We ran vdW-DF-cx on a sheet of InGaS2 in P63mc (1 layer) and found that its average electron effective mass is 0.21 m_e.

We ran rev-vdW-DF2 on Sn₂GeSSe₅ in Cm (remark: doubtful: the gap is so narrow that the bands may be inverted) and found that its average electron effective mass is 0.29 m_e.

When Sn₂S₃Se in Cm is calculated with rev-vdW-DF2 (remark: doubtful), the average electron effective mass is 0.38 m_e.

When a sheet of La2SeF2Cl2 in R-3m (1 layer) is calculated with DFT (LDA), the average electron effective mass is 0.78 m_e.

We ran r2SCAN+SOC on InGa4P4Sb in Imm2 (remark: doubtful) and found that its average electron effective mass is 0.09 m_e.

When an isolated sheet of In₂SiS₃ in P1̄ (1 layer) is calculated with hybrid DFT (HSE06) (remark: doubtful), the average electron effective mass is 0.77 m_e.

When IrKS₂ in R3m is calculated with r2SCAN-L, the average electron effective mass is 0.46 m_e.

We ran HLE16 on Sb₄SeTe₅ in P2/m and found that its average electron effective mass is 0.15 m_e.

We ran DFT (r2SCAN) on MgCa₄TeS₄ in Immm (remark: doubtful) and found that its average electron effective mass is 0.42 m_e.

We ran r2SCAN+rVV10 on InGeTe₃ in P3̄1m and found that its average electron effective mass is 0.38 m_e.

We ran DFT (r2SCAN) on ScK₂SbTe₄ in P2/m and found that its average electron effective mass is 0.24 m_e.

When Y₂Cs₂S₃Te in P3m1 is calculated with hybrid DFT (HSE06), the average electron effective mass is 0.48 m_e.

We ran r2SCAN+D4 on Mg4In2AsPN8 in Pm and found that its average electron effective mass is 0.25 m_e.

We ran WC on Y₂SSe₂ in Immm and found that its average electron effective mass is 0.42 m_e.

We ran r2SCAN+D3(BJ) on a sheet of SiBiTe3 in P-31m (2 layers) (remark: doubtful) and found that its average electron effective mass is 0.14 m_e.

When InAl4Sb5 in I-4m2 is calculated with MGGAC (remark: doubtful), the average electron effective mass is 0.33 m_e.

When CdMgTe₂ in I4̄2d is calculated with DFT (PBEsol), the average electron effective mass is 0.12 m_e.

When an isolated sheet of CuTeSeCl in P2₁/c (2 layers) is calculated with r2SCAN+D3(BJ), the average electron effective mass is 1.86 m_e.

When InHg₂CsSe₄ in I222 is calculated with r2SCAN+D3(BJ)-ATM+SOC, the average electron effective mass is 0.31 m_e.

When BiAsTe₃ in P2₁/m is calculated with DFT (r2SCAN), the average electron effective mass is 0.18 m_e.

When Pt₂Hf₃Se₁₀ in C2/m is calculated with r2SCAN+D3(BJ), the average electron effective mass is 0.53 m_e.

When SrCaCr2O8 in I-4m2 is calculated with DFT (r2SCAN), the average electron effective mass is 1.41 m_e.

We ran DFT (r2SCAN) on SnHg₂GeP₄ in I4̄ (remark: doubtful: the gap is so narrow that the bands may be inverted) and found that its average electron effective mass is 0.02 m_e.

We ran DFT (PBEsol) on In₂Cu₂Sr₂Se₃S₃ in Cm and found that its average electron effective mass is 0.14 m_e.